When the ligand transfer F* + NbCl5 → Cl* + NbFCl4, which hands Cl to a top Al atom (originally bonded to 2 O and 2 F) on amorphous Al2O3 with 7.2 F/nm² (1.11 nm² cell) is calculated with r2SCAN+rVV10 (remark: one patch of a glass that a learned potential made; the surface is metastable, as it has a lower form), the Cl-Al distance at the transition state (a bond that the reaction forms) is 2.15 Å, the Nb-F distance at the transition state (a bond that the reaction forms) is 1.95 Å, the Nb-Cl distance at the transition state (a bond that the reaction breaks) is 3.38 Å, the F-Al distance at the transition state (a bond that the reaction breaks) is 2.11 Å and the lower bound on the transition state's imaginary frequency is 58 cm-1.
We ran optB86b-vdW on r2SCAN geometries on Hf on Ir's site in IrO2 (P42/mnm) (remark: not checked against measurements) and found that its solution energy (against bulk Hf and bulk Ir) is -7.05 eV.
We ran r2SCAN+rVV10//rev-vdW-DF2 on CH3C(O)CHCCH2 adsorbed on Si-terminated IrSi(011) (axes b < a < c) precovered with 15.3 Si per nm² (1.57 nm² cell) (remark: the same calculation in rev-vdW-DF2 missed its lab check on clean surfaces; the surface itself rearranges; the layer is metastable) and found that its adsorption energy (negative if bound) is -3.59 eV and its change in adsorption energy from the clean surface (positive if weaker) is -0.28 eV.
We ran harmonic transition-state theory on rev-vdW-DF2 on Si2H6* → SiH3SiH2* + H* on Br-precovered, Si-terminated tetragonal MoSi2(112) (6.5 Br/nm²) (1.24 nm² cell) (remark: this method missed its lab check on clean surfaces' barriers; the surface itself rearranges; the layer rearranges into a higher form than its reference, and a lower one may exist; the layer has a lower arrangement that the search missed) and found that its log10 of the backward rate constant in s⁻¹ (300 °C, per site at unit coverages) is 3.8.